At the PBE level, LiPt intermetallic in P-6m2 (remark: doubtful) shows a density of states within about 0.4 eV of the Fermi level of 0.311 states/eV per atom.

According to PBEsol, a (11-20) slab of lead cadmium sulfide Pb3CdS4 in R-3m (4.1 Å film) has a surface energy of 0.2 J/m².

According to SevenNet-l3i5 (machine-learned potential), the (100) zirconium titanate surface in Pmn21 (5.8 Å film) has a surface energy of 0.3 J/m².

According to rev-vdW-DF2, BiSbSeTe2 in C2/m has a computed gap between filled and empty levels of 0.057 eV.

At the optB88-vdW level, MgZr in R-3m shows a density of states within about 0.2 eV of the Fermi level of 0.583 states/eV per atom and a mean Fermi velocity of 4.330 10⁵ m/s.

According to PET-OMat-S (machine-learned potential), ZnCd5P2As2 in Cmmm has a shear modulus (Hill average) of 11.47 GPa, a Young's modulus (Hill average) of 30.50 GPa, a Poisson's ratio (Hill average) of 0.330, a longitudinal speed of sound in a polycrystal of 2.851 km/s, a transverse speed of sound in a polycrystal of 1.436 km/s and an elastic Debye temperature of 163.8 K.

According to rev-vdW-DF2, Sb substituting for As in omeiite (OsAs2) in Pnnm (1 in 16) (remark: doubtful: it includes the strain energy of another functional's geometry) has a substitution energy of 0.6 eV.

According to r2SCAN, ZrHf2C2N in C2/m has a density of 10.91 g/cm³, a mean distance to the nearest neighbour of 2.297 Å, a lattice constant a of 10.84 Å, a lattice constant b of 3.269 Å, a lattice constant c of 9.228 Å and a β of the conventional cell of 115.2 °.